Computed values

Q: What does DD-r²SCAN give for Zn_Si–Fe_i in diamond cubic Si (in its lowest form at each charge)?
A: The (1−/0) acceptor level above the valence band is 0.70 eV, the pressure coefficient of the (0/-1) transition level relative to the valence band maximum is -11 meV/GPa and the pressure dependence of the (0/-1) level depth below EC, d(EC − ET)/dP is -6 meV/GPa.